{"compound": "Mg3ZnO4", "space_group": "C2/m", "system": "Cu substituting for Zn, 1 in 4", "method": "DFT-PBE", "total magnetic moment per cell [Bohr magnetons]": 1, "maximum atom-resolved spin moment [Bohr magnetons]": 0.592}
{"compound": "Al2Ga3N6Sc", "space_group": "P3m1, No. 156", "system": "Sn substituting for Al (site 2 of 2), 16.7% Sn doping", "method": "DFT-PBE", "remark": "doubtful", "total magnetic moment per cell [Bohr magnetons]": 0.426, "maximum atom-resolved spin moment [Bohr magnetons]": 0.069}
{"compound": "arsenic telluride", "system": "S substituting for As (6-fold site) in a sheet, substituted fraction x = 1/12", "method": "HSE03", "total magnetic moment per cell [Bohr magnetons]": 1, "maximum atom-resolved spin moment [Bohr magnetons]": 0.192}
{"compound": "2H-MoSe2", "space_group": "P63/mmc", "system": "neutral Mo vacancy, under +3.6% of biaxial strain in the (0001) plane, 24-atom cell", "method": "DFT (LDA)", "remark": "doubtful", "total magnetic moment per cell [Bohr magnetons]": 0.000}
{"compound": "cubic strontium fluoride", "system": "Ag substituting for Sr, substituted fraction x = 1/8", "method": "mBJ", "total magnetic moment per cell [Bohr magnetons]": 1, "maximum atom-resolved spin moment [Bohr magnetons]": 0.710}
{"compound": "Al5GaN6", "space_group": "P31m, No. 157", "system": "Cd substituting for Al (site 2 of 2), 20% Cd doping", "method": "RPBE", "remark": "doubtful", "total magnetic moment per cell [Bohr magnetons]": 0.987}
{"compound": "zinc-blende aluminum arsenide", "space_group": "F-43m, No. 216", "system": "neutral Al on the As site, 32 atoms per supercell", "method": "TASK", "total magnetic moment per cell [Bohr magnetons]": 2, "maximum atom-resolved spin moment [Bohr magnetons]": 0.227}
{"compound": "boron nitride", "system": "O substituting for N in a sheet, substituted fraction x = 1/16", "method": "DFT-PBE", "total magnetic moment per cell [Bohr magnetons]": 1, "maximum atom-resolved spin moment [Bohr magnetons]": 0.070}
{"compound": "Si5GeN8", "space_group": "Pm", "system": "C substituting for N (site 1 of 8), 1 in 16", "method": "DFT-PBE", "total magnetic moment per cell [Bohr magnetons]": 1, "maximum atom-resolved spin moment [Bohr magnetons]": 0.363}
{"compound": "Mo3S6Se2W", "space_group": "Pmm2, No. 25", "system": "Br substituting for Se, substituted fraction x = 1/4", "method": "r²SCAN+D3(BJ)", "remark": "doubtful: the moment doesn't fit the electron count, so bands are partly filled on this k-mesh", "total magnetic moment per cell [Bohr magnetons]": 0.567, "maximum atom-resolved spin moment [Bohr magnetons]": 0.179}
{"compound": "ordered Sr0.5Ca0.5F2", "space_group": "P4/mmm, No. 123", "system": "Lu substituting for Ca, substituted fraction x = 1/4", "method": "RPBE", "remark": "doubtful", "total magnetic moment per cell [Bohr magnetons]": 0.111, "maximum atom-resolved spin moment [Bohr magnetons]": 0.015}
{"compound": "ordered Sn0.375Si0.125Ge0.5", "space_group": "P3m1, No. 156", "system": "Sb substituting for Si, substituted fraction x = 1/4", "method": "DFT (r2SCAN)", "remark": "doubtful", "total magnetic moment per cell [Bohr magnetons]": 0.001, "maximum atom-resolved spin moment [Bohr magnetons]": 0.000}
{"compound": "zirconium nitride bromide", "system": "S substituting for Br in a sheet, 12.5% S doping", "method": "DFT-PBE", "remark": "doubtful", "total magnetic moment per cell [Bohr magnetons]": 0.013, "maximum atom-resolved spin moment [Bohr magnetons]": 0.041}
{"compound": "sodium bismuth fluoride", "space_group": "R-3m, No. 166", "system": "Cd substituting for Bi, substituted fraction x = 1/4", "method": "BLYP", "total magnetic moment per cell [Bohr magnetons]": 1, "maximum atom-resolved spin moment [Bohr magnetons]": 0.079}
{"compound": "antifluorite potassium oxide", "space_group": "Fm-3m, No. 225", "system": "neutral interstitial Cu, 48 atoms per supercell", "method": "r²SCAN+D4", "total magnetic moment per cell [Bohr magnetons]": 1, "maximum atom-resolved spin moment [Bohr magnetons]": 0.135}
{"compound": "Al3As7Ga4", "space_group": "R3m, No. 160", "system": "Sn substituting for Al (site 2 of 3), substituted fraction x = 1/9", "method": "DFT (r2SCAN)", "remark": "doubtful", "total magnetic moment per cell [Bohr magnetons]": 0.375, "maximum atom-resolved spin moment [Bohr magnetons]": 0.056}
{"compound": "Cs2SiSe3", "space_group": "C2/m", "system": "Al substituting for Si, 25% Al", "method": "DFT-PBE", "remark": "doubtful", "total magnetic moment per cell [Bohr magnetons]": 0.000, "maximum atom-resolved spin moment [Bohr magnetons]": 0.001}
{"compound": "Hg3MgTe5Zn", "space_group": "Imm2, No. 44", "system": "neutral Hg vacancy defect (site 1 of 3), 30 atoms per supercell", "method": "DFT-PBE", "remark": "doubtful: the moment doesn't fit the electron count, so bands are partly filled on this k-mesh", "total magnetic moment per cell [Bohr magnetons]": 0.580, "maximum atom-resolved spin moment [Bohr magnetons]": 0.121}
{"compound": "AlSb", "space_group": "P3m1", "system": "neutral Sb vacancy, under -0.75% of biaxial strain in the (0001) plane, 36-atom cell", "method": "DFT (LDA)", "remark": "doubtful", "total magnetic moment per cell [Bohr magnetons]": 0.236, "maximum atom-resolved spin moment [Bohr magnetons]": 0.036}
{"compound": "germanium nitride", "space_group": "I-43d, No. 220", "system": "neutral N vacancy defect, 28 atoms per supercell", "method": "DFT-PBEsol", "remark": "doubtful", "total magnetic moment per cell [Bohr magnetons]": 0.097, "maximum atom-resolved spin moment [Bohr magnetons]": 0.004}
{"compound": "Hf2S5Se3Sn2", "space_group": "P1, No. 1", "system": "N substituting for S (site 1 of 5), substituted fraction x = 1/10", "method": "hybrid DFT (HSE06)", "remark": "doubtful", "total magnetic moment per cell [Bohr magnetons]": 0.500, "maximum atom-resolved spin moment [Bohr magnetons]": 0.068}
{"compound": "S5TeW3", "system": "neutral W vacancy defect (next to 6 S) in a sheet, 27 atoms per supercell", "method": "DFT-PBE", "total magnetic moment per cell [Bohr magnetons]": 0.000, "maximum atom-resolved spin moment [Bohr magnetons]": 0.000}
{"compound": "CdSeTeZn", "space_group": "P3m1, No. 156", "system": "neutral Cd on the Te site, 36 atoms per supercell", "method": "DFT-PBE", "remark": "doubtful: the moment doesn't fit the electron count, so bands are partly filled on this k-mesh", "total magnetic moment per cell [Bohr magnetons]": 0.996, "maximum atom-resolved spin moment [Bohr magnetons]": 0.086}
{"compound": "Al2B2GaN5", "space_group": "R3m, No. 160", "system": "Si substituting for B (site 2 of 2), 25% Si doping", "method": "DFT-PBE", "remark": "doubtful", "total magnetic moment per cell [Bohr magnetons]": 0.312, "maximum atom-resolved spin moment [Bohr magnetons]": 0.088}
{"compound": "TiSiC2", "space_group": "P63mc", "system": "Nb substituting for Ti, 1 in 8", "method": "DFT-PBEsol", "remark": "doubtful", "total magnetic moment per cell [Bohr magnetons]": 0.133, "maximum atom-resolved spin moment [Bohr magnetons]": 0.021}
{"compound": "barium nickel tantalate", "space_group": "P-3m1, No. 164", "system": "neutral O vacancy defect (next to 2 Ta), 30 atoms per supercell", "method": "WC", "remark": "doubtful: the moment doesn't fit the electron count, so bands are partly filled on this k-mesh", "total magnetic moment per cell [Bohr magnetons]": 3.449, "maximum atom-resolved spin moment [Bohr magnetons]": 1.442}
{"compound": "ordered Ta1.5Nb0.5O5", "space_group": "Pm, No. 6", "system": "F substituting for O (site 8 of 10), 5% F doping", "method": "vdW-DF-cx", "remark": "doubtful", "total magnetic moment per cell [Bohr magnetons]": 0.002, "maximum atom-resolved spin moment [Bohr magnetons]": 0.001}
{"compound": "PbPSe3", "space_group": "P21/c", "system": "I substituting for Se (site 1 of 3), 1 in 24", "method": "DFT-PBEsol", "total magnetic moment per cell [Bohr magnetons]": 0.999, "maximum atom-resolved spin moment [Bohr magnetons]": 0.190}
{"compound": "ordered InSe0.5S0.5", "system": "Br substituting for Se in a sheet, substituted fraction x = 1/9", "method": "DFT-PBEsol", "remark": "doubtful", "total magnetic moment per cell [Bohr magnetons]": 0.500, "maximum atom-resolved spin moment [Bohr magnetons]": 0.013}
{"compound": "O10SbTa3", "space_group": "Pm, No. 6", "system": "N substituting for O (site 1 of 10), 10% N doping", "method": "SCAN", "total magnetic moment per cell [Bohr magnetons]": 1, "maximum atom-resolved spin moment [Bohr magnetons]": 0.664}
{"compound": "Al2AsGaP2", "space_group": "P3m1, No. 156", "system": "neutral Al vacancy defect (next to 4 P), 24 atoms per supercell", "method": "rSCAN", "remark": "doubtful: the moment doesn't fit the electron count, so bands are partly filled on this k-mesh", "total magnetic moment per cell [Bohr magnetons]": 1.222, "maximum atom-resolved spin moment [Bohr magnetons]": 0.215}
{"compound": "ordered CdSe0.2Te0.8", "space_group": "Cm, No. 8", "system": "Al substituting for Cd (site 3 of 5), substituted fraction x = 1/15", "method": "PBE+D3", "remark": "doubtful", "total magnetic moment per cell [Bohr magnetons]": 0.198, "maximum atom-resolved spin moment [Bohr magnetons]": 0.031}